Calculated properties

When SrCa2LaIr [No. 123] is calculated with PET-OMat-S (machine-learned potential), the wavenumber of the lowest-lying optical phonon at the Brillouin zone centre (negative if imaginary) is 53.64 cm⁻¹.
We ran CHGNet 0.3.0+D3(BJ) (machine-learned potential) on In6As5N [No. 157] (+1% biaxial strain in the (10-10) plane) and found that its wavenumber of the lowest-lying optical phonon at the Brillouin zone centre (negative if imaginary) is 17.48 cm⁻¹.
We ran DFT (PBEsol) on In2AlGa3Sb6 [No. 1] and found that its wavenumber of the lowest-lying optical phonon at the Brillouin zone centre (negative if imaginary) is 37.26 cm⁻¹.
When monoclinic CaGe2O5 is calculated with DFT (PBEsol), the wavenumber of the lowest-lying optical phonon at the Brillouin zone centre (negative if imaginary) is 75.89 cm⁻¹.
We ran Stillinger-Weber (force field) on Hg4Zn3Se2Te5 [No. 160] (+2.4% biaxial strain in the (11-20) plane, other dimensions held) and found that its wavenumber of the lowest-lying optical phonon at the Brillouin zone centre (negative if imaginary) is 19.57 cm⁻¹.
When TaPtGa [F-43m] is calculated with DFT-LDA, the wavenumber of the lowest-lying optical phonon at the Brillouin zone centre (negative if imaginary) is 177.8 cm⁻¹.
When BaPd2Ge [No. 166] is calculated with hybrid DFT (HSE06), the wavenumber of the lowest-lying optical phonon at the Brillouin zone centre (negative if imaginary) is 50.06 cm⁻¹.
When Ga2Al2P3Sb [No. 5] (at 1.5 GPa) is calculated with hybrid DFT (HSE06), the wavenumber of the lowest-lying optical phonon at the Brillouin zone centre (negative if imaginary) is 95.12 cm⁻¹.
We ran DFT (r2SCAN) on Sc2Pb [No. 194] and found that its wavenumber of the lowest-lying optical phonon at the Brillouin zone centre (negative if imaginary) is 61.13 cm⁻¹.
We ran MACE-MPA-0 (machine-learned potential) on Sr2ScAuO6 [No. 225] and found that its wavenumber of the lowest-lying optical phonon at the Brillouin zone centre (negative if imaginary) is -138.3 cm⁻¹.
We ran DFT (r2SCAN) on Sn3Pb2Si3 [No. 38] (at 3 GPa) and found that its wavenumber of the lowest-lying optical phonon at the Brillouin zone centre (negative if imaginary) is 12.70 cm⁻¹.
When Cd2GaBiO6 [No. 146] is calculated with DFT (PBEsol), the wavenumber of the lowest-lying optical phonon at the Brillouin zone centre (negative if imaginary) is 92.91 cm⁻¹.